Computed values

LDA gives TeSe11 (space group C2) a me* of 0.17 m_e.